TaNb3P4 (C2, no. 5) | DFT-LDA | energy of mixing from NbP and TaP in the I41md structure 0.059 meV/atom
TaNbP2 (Pc, no. 7) | HSE (remark: doubtful: it includes the strain energy of another functional's geometry) | energy of mixing from NbP and TaP in the I41md structure -0.865 meV/atom